Computed values

With DFT (r2SCAN), we obtain for Ac4O5S (P-3m1) an electronic permittivity by r2SCAN of 4.39.
Calculations on Al2CuAgS4 (I-4) with DFT (r2SCAN) yield an electronic permittivity by r2SCAN of 5.68.
With DFT (r2SCAN), we obtain for BaSrO2 (R-3m) an electronic permittivity by r2SCAN of 3.74.
Calculations on potassium plumbite (P-1) with DFT (r2SCAN) yield an electronic permittivity by r2SCAN of 3.53.
With DFT (r2SCAN), we obtain for CuY2LiSe4 (P2/m) an electronic permittivity by r2SCAN of 7.02.
Calculations on ZrCa2O4 (Pbam) with DFT (r2SCAN) yield an electronic permittivity by r2SCAN of 3.83.
With DFT (r2SCAN), we obtain for AlGeSbO6 (P4_2nm) an electronic permittivity by r2SCAN of 3.78.
Calculations on Ca2BN2H (P2_1/m) with DFT (r2SCAN) yield an electronic permittivity by r2SCAN of 4.22.
Calculations on ZnMg2S3 (Cc) with DFT (r2SCAN) yield an electronic permittivity by r2SCAN of 4.24.
With DFT (r2SCAN), we obtain for Zn13Mg10Cu2Te24 (Pm) an electronic permittivity by r2SCAN of 6.66.
With DFT (r2SCAN), we obtain for h-MgO (P63/mmc) an electronic permittivity by r2SCAN of 2.82. In experiments on MgO (Fm-3m), the electronic permittivity is 3.01 (single crystal, two-oscillator Lorentz fit, IR reflectance dispersion analysis).
Calculations on Cs4BaCaH8 (P4/nmm) with DFT (r2SCAN) yield an electronic permittivity by r2SCAN of 3.15.
Calculations on Sc2IF5 (P4/mmm) with DFT (r2SCAN) yield an electronic permittivity by r2SCAN of 2.77.
With DFT (r2SCAN), we obtain for SnAg2RaS4 (Ama2) an electronic permittivity by r2SCAN of 5.71.
Calculations on KBeVO4 (I-4) with DFT (r2SCAN) yield an electronic permittivity by r2SCAN of 2.97.
Calculations on ScCoS (F-43m) with DFT (r2SCAN) yield an electronic permittivity by r2SCAN of 15.98.
Calculations on Lu8Si4O19(O2) (P1) with DFT (r2SCAN) yield an electronic permittivity by r2SCAN of 3.36.
With DFT (r2SCAN), we obtain for TiPbI6 (P-3m1) an electronic permittivity by r2SCAN of 4.44.
With DFT (r2SCAN), we obtain for t-lanthanum vanadate an electronic permittivity by r2SCAN of 3.91.
With DFT (r2SCAN), we obtain for GeTa4O12 (I-4) an electronic permittivity by r2SCAN of 4.39.
Calculations on SnBe2SiAs4 (I-4) with DFT (r2SCAN) yield an electronic permittivity by r2SCAN of 10.59.
With DFT (r2SCAN), we obtain for Zn4PS2Br (I-42m) an electronic permittivity by r2SCAN of 5.74.
Calculations on Be5Na2O6 (P-4m2) with DFT (r2SCAN) yield an electronic permittivity by r2SCAN of 2.74.
Calculations on La2AgPO2 (P3m1) with DFT (r2SCAN) yield an electronic permittivity by r2SCAN of 9.17.
With DFT (r2SCAN), we obtain for NaSmS2 (R-3m) an electronic permittivity by r2SCAN of 4.95.
Calculations on Al2MgCaLi2N4 (P1) with DFT (r2SCAN) yield an electronic permittivity by r2SCAN of 4.64.
With DFT (r2SCAN), we obtain for Dy2O2CN2 (P-3m1) an electronic permittivity by r2SCAN of 3.84.
Calculations on RbScO2 (P63/mmc) with DFT (r2SCAN) yield an electronic permittivity by r2SCAN of 3.77.
With DFT (r2SCAN), we obtain for orthorhombic perovskite strontium zirconate (Pnma) an electronic permittivity by r2SCAN of 4.25.
Calculations on Mg5TeSe3S (P2_1) with DFT (r2SCAN) yield an electronic permittivity by r2SCAN of 4.35.
With DFT (r2SCAN), we obtain for GaIn3N4 (Pmn2_1) an electronic permittivity by r2SCAN of 7.90.
Calculations on LaRhSe3 (Pnma) with DFT (r2SCAN) yield an electronic permittivity by r2SCAN of 16.47.